* gas-phase reaction Sc(acac)3 → Sc(acac)2(CH3) + CH3C(O)CHCO, acac: acetylacetonate: PBE0-D3(BJ) (remark: not checked against measurements) Δ$_r$H(298 K) 354.6 kJ/mol, reaction entropy at 298 K and 1 bar 230 J/(mol K)